Q: What does ωB97X-D3(BJ) give for gaseous MnCp(CO)2(CNMe) (name: dicarbonyl(cyclopentadienyl)(methyl isocyanide)manganese)?
A: The Hirshfeld charge on the Mn atom is 0.00 e, the Hirshfeld charge on the cyclopentadienyl ligand is 0.03 e, the Hirshfeld charge on each carbonyl ligand is -0.08 e and the Hirshfeld charge on the methyl isocyanide ligand is 0.13 e.